Computed values

- monoclinic HfO2 (space group P21/c), C on O's site next to Ti on Hf's site: HSE06 (remark: C_O–Ti_Hf(+6) may not be converged; shallow levels aren't counted) highest stable charge state q_max 6 e
- silicon-I, Se–Se defect pair (Se_{Si}–Se_{Si}): HSE06 (remark: shallow levels aren't counted) highest stable charge state q_max 2 e, most negative thermodynamically stable charge state 0 e
- wurtzite AlN (space group P63mc), Zn on Al's site next to interstitial H: HSE06 (remark: shallow levels aren't counted) highest stable charge state q_max 1 e, most negative thermodynamically stable charge state -2 e
- monoclinic ZrO2 (space group P21/c), Ga on Zr's site next to Y on Zr's site: HSE06 (remark: the host may rearrange around Ga_Zr–Y_Zr(0); shallow levels aren't counted) highest stable charge state q_max 0 e